Computed values

| Compound | System | Method | Remark | Stable net charge throughout the forbidden gap of the 4H polytype of SiC [e] |
|---|---|---|---|---|
| near-interface O vacancy in the nitrided SiO2/4H-SiC system on the polar (0001) and (000-1) faces | in amorphous SiO2, 4.6 Å from interface 1 (nitrided SiO2 on Si-face 4H-SiC(0001)), site bonded to 2 Si | r2SCAN | one site in one model; shallow levels aren't counted | 0.00 |